Computed values

Calculations on one Cu atom on free-standing monolayer 1H-MoS2 with one Mo vacancy with HSE06+rVV10 on r2SCAN+rVV10 geometries (remark: not checked against measurements; the saddle is unconfirmed; leaving the opening costs more) yield a barrier to pass through the sheet from where it lands of 0.04 eV and a barrier to pass through the sheet from its deepest site of 0.31 eV.
With TASK, we obtain for V_O defect in the interface region of Al₂O₃ on Si(001) (4.3 Å into the amorphous Al2O3 from interface 1, the upper (001) face of Si against Al2O3, at a site bonded to 3 Al) (remark: one site in one model; shallow levels aren't counted; includes a wider rearrangement of the stack; a lower structure may be missing) a stable charge across the gap of Si of 2 e.
With rev-vdW-DF2, we obtain for NbH₃* → NbH₂* + H* on the Si-terminated NbSi₂(101̄2) surface (remark: this method missed its lab check; the surface itself rearranges; no saddle, and the path may rise further) an energy of the proposed path's top above the adsorbed reactant of 0.09 eV.
With r2SCAN meta-GGA, we obtain for N at the asymmetric 52.2° grain boundary (3 -4 0)/(2 -11 10) (Σ75) in bcc W (lowest arrangement found, 2.66 solute atoms per nm²) a shortest N-W distance of 1.97 Å, a mean Bader charge of the N solute atoms of -1.52 e and a mean Voronoi volume of the N solute atoms of 11.6 Å³.